Computed values

Y₃SeS₂F₃ in R32, no. 155
functional: PBEsol
enthalpy of formation: -2.98 eV per atom